crystal & space group & method & remark & mixing energy relative to Si₄Ge₃Sn and Si₄C₃Sn in the P3m1 structure [meV atom⁻¹] \\
\hline
C₅GeSi₈Sn₂ & P3m1 & LDA & doubtful: it includes the strain energy of another functional's geometry & 47.60 \\